γ-SnF2 in P41212, +4.5% uniaxial strain along [001], other dimensions held by DFT-LDA -> electron band mass 0.65 m_0
As1 Br1 V1, ultrathin sheet, ε_biax = +3% in plane by DFT (PBEsol) -> mean nearest-neighbour (NN) spacing 2.511 Å, height difference Δz between the highest and lowest atoms 3.179 Å, shortest center-to-vertex distance in the As coordination polyhedron 2.472 Å, longest As–neighbour distance in the first coordination sphere 2.472 Å
Co1 Cu1 Sn2 in #164, (11-20) in-plane biaxial strain of -1% by DFT (r2SCAN) -> lattice parameter a 3.979 Å, lattice parameter c 5.036 Å, calculated density 8.567 g/cm^3, mean nearest-neighbour (NN) spacing 2.546 Å, shortest center-to-vertex distance in the Co coordination polyhedron 2.518 Å, longest Co–neighbour distance in the first coordination sphere 2.580 Å
C6 Ge1 Si5 in #156 by GFN1-xTB (tight binding) -> electron band mass 0.66 m_0